Simulation summary

SrLu₂HfO₆ (space group R-3) by MACE-MPA-0+D3(BJ) (machine-learned potential) -> minimum optical phonon frequency ω_min at the Γ point (imaginary modes negative) 89.19 cm⁻¹
C6H3I3 (space group P212121) by HSE06+D3 -> minimum optical phonon frequency ω_min at the Γ point (imaginary modes negative) 14.28 cm⁻¹
Ti₃Ge (space group Pm-3n) by DFT (LDA) -> minimum optical phonon frequency ω_min at the Γ point (imaginary modes negative) 139.5 cm⁻¹
Ni₃Au₂Ga₂ (space group R-3m) by DFT-PBEsol -> minimum optical phonon frequency ω_min at the Γ point (imaginary modes negative) 78.05 cm⁻¹
Pt₅NiAu₄ (space group P4/mmm) by PET-OMat-S (machine-learned potential) -> minimum optical phonon frequency ω_min at the Γ point (imaginary modes negative) 22.35 cm⁻¹
Na2HI (space group P4/mmm) by PET-MAD-S 1.6+D3(BJ) (machine-learned potential) -> minimum optical phonon frequency ω_min at the Γ point (imaginary modes negative) -161.8 cm⁻¹
AgTlO2 (space group R-3m) by BLYP -> minimum optical phonon frequency ω_min at the Γ point (imaginary modes negative) 65.86 cm⁻¹
HfRh₄Cu₂Si (space group P4/mmm) by MACE-MPA-0 (machine-learned potential) -> minimum optical phonon frequency ω_min at the Γ point (imaginary modes negative) 109.2 cm⁻¹
Sr₂AgMg (space group P2₁/m) by DFT-PBEsol -> minimum optical phonon frequency ω_min at the Γ point (imaginary modes negative) 42.44 cm⁻¹
C₇H₄NiO₂S₇ (space group C2/c), under 1 GPa by r²SCAN+D3(BJ) -> minimum optical phonon frequency ω_min at the Γ point (imaginary modes negative) 40.06 cm⁻¹
Ti₂Co₄Al₃ (space group P-3m1) by SevenNet-l3i5 (machine-learned potential) -> minimum optical phonon frequency ω_min at the Γ point (imaginary modes negative) 87.44 cm⁻¹
Cs₃RbOI₂ (space group Immm) by DFT-PBEsol -> minimum optical phonon frequency ω_min at the Γ point (imaginary modes negative) 28.41 cm⁻¹
V₂Mn₂C₃ (space group C2/m) by PET-OMat-S (machine-learned potential) -> minimum optical phonon frequency ω_min at the Γ point (imaginary modes negative) 217.1 cm⁻¹
Ta₃Au₂ (space group I4/mmm) by MACE-MPA-0 (machine-learned potential) -> minimum optical phonon frequency ω_min at the Γ point (imaginary modes negative) 74.00 cm⁻¹
Ir₂CuAl (space group P4/mmm) by DFT-r2SCAN -> minimum optical phonon frequency ω_min at the Γ point (imaginary modes negative) 77.19 cm⁻¹
Hf₂MoC₂N (space group Imm2) by PET-MAD-S 1.6 (machine-learned potential) -> minimum optical phonon frequency ω_min at the Γ point (imaginary modes negative) 110.4 cm⁻¹
lutecium (space group P6₃/mmc) by DFT-r2SCAN -> minimum optical phonon frequency ω_min at the Γ point (imaginary modes negative) 68.91 cm⁻¹
NaBaHgSb (space group F-43m) by DFT (LDA) -> minimum optical phonon frequency ω_min at the Γ point (imaginary modes negative) 61.47 cm⁻¹
TiW₆Al (space group R-3m) by PET-OMat-S (machine-learned potential) -> minimum optical phonon frequency ω_min at the Γ point (imaginary modes negative) 93.63 cm⁻¹
Zr₄CN (space group I-4m2) by MACE-MPA-0 (machine-learned potential) -> minimum optical phonon frequency ω_min at the Γ point (imaginary modes negative) 121.5 cm⁻¹
Mg₂HfPb (space group P4/mmm) by HSEsol -> minimum optical phonon frequency ω_min at the Γ point (imaginary modes negative) 96.05 cm⁻¹
ZrNi₂Cu₃ (space group P6/mmm) by PET-OMat-S (machine-learned potential) -> minimum optical phonon frequency ω_min at the Γ point (imaginary modes negative) 14.58 cm⁻¹
BaSr₂CaMg₄Co₄Cd₈ (space group I4/mmm) by DFT-PBEsol -> minimum optical phonon frequency ω_min at the Γ point (imaginary modes negative) -29.08 cm⁻¹
Ag₂MgSnSTe₃ (space group Cc) by PET-OMAD-S (machine-learned potential) -> minimum optical phonon frequency ω_min at the Γ point (imaginary modes negative) 19.01 cm⁻¹